Computed values

crystal & system & method & remark & total electron-impact ionization cross section at 100 eV [Å²] & total electron-impact ionization cross section at 200 eV [Å²] & total electron-impact ionization cross section at 500 eV [Å²] & total electron-impact ionization cross section at 1000 eV [Å²] \\
\hline
gaseous ClOF & name: fluorooxochlorine & binary-encounter-Bethe (BEB) theory on G0W0 levels//ωB97X-D3(BJ) & not checked against measurements & 5.74 & 5.00 & 3.16 & 1.97 \\
gaseous SnClI3 & name: chlorotriiodotin & binary-encounter-Bethe (BEB) theory on G0W0 levels//ωB97X-D3(BJ) & not checked against measurements & 20.8 & 15.1 & 8.23 & 4.84 \\
gaseous (CH2SiCl2)2 & name: 1,1,3,3-tetrachloro-1,3-disilacyclobutane & binary-encounter-Bethe (BEB) theory on G0W0 levels//ωB97X-D3(BJ) & not checked against measurements & 23.3 & 17.9 & 10.2 & 6.09 \\
gaseous CNMe & name: methyl isocyanide & binary-encounter-Bethe (BEB) theory on G0W0 levels//ωB97X-D3(BJ) & not checked against measurements & 6.15 & 4.99 & 2.97 & 1.81 \\
gaseous Y(OAc)3 & name: tris(acetato)yttrium & binary-encounter-Bethe (BEB) theory on Hartree-Fock orbitals with an ωB97M-V threshold & not checked against measurements & 23.7 & 20.1 & 12.5 & 7.71 \\
gaseous GeH(OMe)3 & name: trimethoxygermane & binary-encounter-Bethe (BEB) theory on G0W0 levels//ωB97X-D3(BJ) & not checked against measurements & 17.4 & 14.2 & 8.53 & 5.21 \\
gaseous tBuF & name: tert-butyl fluoride & binary-encounter-Bethe (BEB) theory on G0W0 levels//ωB97X-D3(BJ) & not checked against measurements & 12.0 & 9.85 & 5.93 & 3.63 \\
gaseous CrO2Et2 & name: diethyldioxochromium & binary-encounter-Bethe (BEB) theory on Hartree-Fock orbitals with an ωB97M-V threshold & not checked against measurements; its ionization threshold is unsure & 15.8 & 13.3 & 8.12 & 5.01 \\
gaseous TiCl3(NH2) & name: amidotrichlorotitanium & binary-encounter-Bethe (BEB) theory on G0W0 levels//ωB97X-D3(BJ) & not checked against measurements & 15.8 & 12.5 & 7.25 & 4.38 \\
gaseous GeH3Cl & name: chlorogermane & binary-encounter-Bethe (BEB) theory on G0W0 levels//ωB97X-D3(BJ) & not checked against measurements & 7.64 & 5.71 & 3.18 & 1.89 \\
gaseous WEtF5 & name: ethylpentafluorotungsten & binary-encounter-Bethe (BEB) theory on G0W0 levels//ωB97X-D3(BJ) & not checked against measurements & 15.4 & 13.6 & 8.75 & 5.50 \\
gaseous Ti(CF3)Cl3 & name: trichloro(trifluoromethyl)titanium & binary-encounter-Bethe (BEB) theory on G0W0 levels//ωB97X-D3(BJ) & not checked against measurements & 17.5 & 14.6 & 8.95 & 5.53 \\